Computed values

| Formula | Symmetry | System | Method | Remark | Result |
|---|---|---|---|---|---|
| SbP | No. 2 | neutral oxygen in an interstitial position (Oᵢ), 36-site supercell | rVV10 | - | mean density of states in a window of roughly ±0.4 eV centred on EF 0.172 states/eV per atom |
| strontium palladium telluride (SrPdTe) | No. 194 | neutral palladium antisite on the tellurium site (PdTe), supercell size: 24 atoms, reference: pure elements | LDA | doubtful: it includes the strain energy of another functional's geometry | formation energy E_f 2.85 eV |
| molybdenum tungsten silicide (Mo₃W₃Si₂) | No. 155 | - | HSE06 | - | calculated band gap 0.00 eV |
| Ni2CuAl | I4/mmm | (100) surface, 5.6 Å film | HSE06 | - | mean density of states in a window of roughly ±0.2 eV centred on EF 0.242 states/eV per atom |